Computed values

HSE06 hybrid DFT predicts that a substitutional N atom in trigonal tellurium (P3121, trigonal) (remark: an unsure finite-size correction; spin-orbit coupling matters here, and is left out; may be too deep; this method missed its lab check) has a transition level below conduction band (0/-1) of 0.50 eV.
HISS gives the O-site N dopant in amorphous InGaZnO (In/Ga/Zn = 3/1/1) (where the host O had one 1.92 Å bond to Zn and two bonds to In of 2.06 and 2.08 Å) (remark: a learned potential made the glass; not checked against measurements, and a related check on crystals missed; one site in one model; includes a lasting rearrangement of the glass) a transition level below conduction band (+1/-1) of 0.87 eV.